Simulation summary

Within BLYP, tetragonal CuRu (P4/mmm, #123) is found to have a DOS near E_F (about ±0.4 eV) of 1.249 states/eV per atom.
Within DFT-r2SCAN, the neutral Hg_{Se} defect (next to 4 Hg) in trigonal CdHg2Se3 (P3m1, #156) (24-atom host supercell) is found to have a mean radial displacement of the defect's first coordination shell (positive outward) of 0.149 Å and a maximum host-atom displacement of 0.586 Å.
Within DFT-PBE, the neutral S_{Hf} defect (site 1 of 4) in trigonal Hf4TiS2Se8 (P3m1, #156) (vs. pure elements, 45 atoms/cell) (remark: doubtful: it includes the strain energy of another functional's geometry) is found to have an E_form of 5.65 eV.
Within DFT-PBEsol, orthorhombic Ga4Sc3AlP8 (Fmm2, #42) is found to have a calculated density of 3.237 g/cc, an average nearest-neighbor distance of 2.402 Å, a unit cell dimension a of 7.853 Å, a b lattice parameter of 7.854 Å, a unit-cell parameter c of 22.91 Å and an average distance from Al to its 4 nearest neighbors of 2.376 Å.
Within DFT-r2SCAN, the (0001) surface of hexagonal Nb3S4 (P63/m, #176) (slab thickness = 8.4 Å) is found to have a DOS near E_F (about ±0.2 eV) of 0.628 states/eV per atom.
The neutral Vac_{N} defect (site 3 of 4) in trigonal WMoN2 (P3m1, #156) (32-atom host supercell) was studied in DFT (LDA), where its DOS near E_F (about ±0.4 eV) equals 0.414 states/eV per atom.
Within DFT (LDA), orthorhombic Ge2PBr (Pmn21, #31) is found to have a conduction-band effective mass of 0.36 m_0.
Within DFT-r2SCAN, the (100) surface of Fe2AlB2 MAB phase (slab thickness = 8.7 Å) is found to have a total magnetic moment per atom of 0.63 μB per atom.
A sheet of monoclinic aluminum chloride (AlCl3) (C2/m, #12) (2-layer stack) was studied in vdW-DF-cx, where its electron affinity equals 2.57 eV.
Within WC, a sheet of Fe4Se3S (remark: doubtful: the cell and its end members may not have kept one structure) is found to have a mixing enthalpy ΔH_mix with respect to FeS and FeSe in the same 2D structure of -4.003 meV/atom.
Al5Ga3P7Sb (Cm) was studied in SevenNet-0 (machine-learned potential), where its isotropic aggregate V_P equals 6.010 km/s, its transverse sound velocity v_t of the polycrystalline aggregate equals 3.090 km/s and its θ_D from the mean sound velocity equals 369.2 K.
Within DFT-PBE, tetragonal In4Sb2AsP (P-42m, #111) is found to have a V/N of 32.1 Å³ per atom.
The (11-20) surface of trigonal GaAl2Sb3 (P3m1, #156) (slab thickness = 8.8 Å) was studied in HSE06@PBE, where its theoretical bandgap equals 1.28 eV.
Within WC, the neutral Vac_{Cd} defect in rhombohedral CdInAlO4 (R3m, #160) (28-atom host supercell) is found to have a net magnetic moment of the simulation cell (spin only) of 2 μ_B and a largest local spin magnetic moment μ_spin of 0.355 μ_B.
Within DFT-r2SCAN, trigonal TaNbCN (P3m1, #156) is found to have a unit cell dimension a of 3.024 Å and a unit-cell parameter c of 5.498 Å.
Within DFT-r2SCAN, the neutral Vac_{Sn} defect (site 4 of 4) in rhombohedral tin carbide (SnC) (R3m, #160) (32-atom host supercell, C-rich regime) is found to have an E_form of 5.98 eV.